Calculated properties

Task: estimate the transition-state theory on r2SCAN+rVV10 result for the reaction O-AlMe(OiPr)* + NH2 → O-Al(OiPr)(CH2)* + NH3 (hydrogen abstraction by a radical; following O-H* + AlMe2(OiPr) → O-AlMe(OiPr)* + CH4; the grafted Al is bonded to one O and one OH of the surface) on α-cristobalite SiO2(101) with 4.9 single silanols per nm² (1.63 nm² cell) (remark: not checked against measurements; a higher saddle may lie on the way; a lower path may exist; depends by tenths of an eV on whether the radical is hydrogen-bonded; depends on whether the radical takes a hydrogen bond).
Answer: decadic logarithm of the unimolecular rate constant (s⁻¹) for reaction of the adsorbed complex at 300 °C 6.8 and decadic logarithm of the unimolecular rate constant (s⁻¹) for reaction of the adsorbed complex at 400 °C 7.8

Task: estimate the transition-state theory on r2SCAN+rVV10 result for the reaction C5H5* → C5H4* + H* (ligand's decomposition on a metal; following CpH → C5H5* + H) on clean (110) surface of Ta (A = 1.23 nm² per surface cell).
Answer: log10 of the rate constant in s⁻¹ at 100 °C 5.0, log10 of the rate constant in s⁻¹ at 200 °C 6.8, log10 of the rate constant in s⁻¹ at 300 °C 8.0 and log10 of the rate constant in s⁻¹ at 400 °C 8.8

Q: What does transition-state theory on HSE06-D3(BJ)//r2SCAN+rVV10 give for the reaction Si-H* + MgCp2 → Si-Mg(C5H5)* + CpH (ligand exchange on a hydrogen-ended surface) on Si₀.₅Ge₀.₅(100)-(2×1):H surface (one H per dimer atom) (A = 1.22 nm² per surface cell) (remark: not checked against measurements; one random arrangement of the alloy)?
A: The log k (base 10, s⁻¹) referenced to the adsorbed state, T = 100 °C is -3.0, the log k (base 10, s⁻¹) referenced to the adsorbed state, T = 200 °C is 0.3, the log k (base 10, s⁻¹) referenced to the adsorbed state, T = 300 °C is 2.5 and the log k (base 10, s⁻¹) referenced to the adsorbed state, T = 400 °C is 4.1.

Task: estimate the transition-state theory on HSE06-D3(BJ)//r2SCAN+rVV10 result for the reaction CH3* + H* → CH2* + H2(g) (elimination from an adsorbed fragment; the group's H leaves with the other site's H) at two neighbouring atoms of a step's edge (C-CH3 and C-H) on otherwise H-covered 4H-SiC(0001) with bilayer steps (2.62 nm² cell) (remark: not checked against measurements; a lower path may exist; the saddle may be that of another motion).
Answer: log10 of the rate constant in s⁻¹ at 1100 °C 0.4, log10 of the rate constant in s⁻¹ at 1350 °C 2.8 and log10 of the rate constant in s⁻¹ at 1600 °C 4.6

Q: What does transition-state theory on r2SCAN+rVV10 give for the reaction O-H* + InMe2(dmp) → O-InMe(dmp)* + CH4 (first ligand exchange; dmp = 3-dimethylaminopropyl) on hydroxylated wurtzite ZnO(0001) (5.6 bridging OH nm⁻²) (A = 1.08 nm² per surface cell) (remark: this method missed its lab check on barriers; the polar slab has an unscreened field)?
A: The log10(k/s⁻¹) from an intermediate at 100 °C is 1.3, the log10(k/s⁻¹) from an intermediate at 200 °C is 3.7, the log10(k/s⁻¹) from an intermediate at 300 °C is 5.3 and the log10(k/s⁻¹) from an intermediate at 400 °C is 6.5.

Task: estimate the transition-state theory on rev-vdW-DF2//r2SCAN+rVV10 result for the reaction CCTBA → CO* + C11H10Co2O5* (dissociative adsorption) on TiN(100) surface without adsorbates (A = 1.16 nm² per surface cell) (remark: r2SCAN+rVV10 missed its lab check on barriers).
Answer: log k (base 10, s⁻¹) referenced to the adsorbed state, T = 100 °C 3.7, log k (base 10, s⁻¹) referenced to the adsorbed state, T = 200 °C 5.7, log k (base 10, s⁻¹) referenced to the adsorbed state, T = 300 °C 7.1 and log k (base 10, s⁻¹) referenced to the adsorbed state, T = 400 °C 8.0

Q: What does transition-state theory on rev-vdW-DF2//r2SCAN+rVV10 give for the reaction GeCl2(g) + H* → GeHCl2* (insertion in a surface bond) at a surface Si atom on H/Si(111) (A = 1.15 nm² per surface cell) (remark: not checked against measurements)?
A: The log k (base 10, s⁻¹) referenced to the adsorbed state, T = 800 °C is 6.7 and the log k (base 10, s⁻¹) referenced to the adsorbed state, T = 1000 °C is 7.5.

Task: estimate the transition-state theory on ωB97M-V//r2SCAN+rVV10 result for the reaction O-H* + O-Sn(OMe)3* → (O)2Sn(OMe)2* + MeOH (later ligand exchange; following O-H* + Sn(OMe)4 → O-Sn(OMe)3* + MeOH; the grafted Sn is bonded to one O and one OH of the surface) on rutile SnO₂(110), hydroxylated with 4.7 terminal OH/nm² and 4.7 bridging OH/nm² (A = 1.29 nm² per surface cell) (remark: r2SCAN+rVV10 missed its lab check on barriers; a lower path may exist; sensitive to the slab's thickness; the products lie above the transition state; the starting surface has a lower form).
Answer: log10 of the rate constant in s⁻¹ at 100 °C 5.7, log10 of the rate constant in s⁻¹ at 200 °C 7.2, log10 of the rate constant in s⁻¹ at 300 °C 8.1 and log10 of the rate constant in s⁻¹ at 400 °C 8.8